Calculated properties

With DFT (r2SCAN), we obtain for SrSc2Si3O10 (space group P2_1/m) an atomic volume of 12.0 Å³/atom.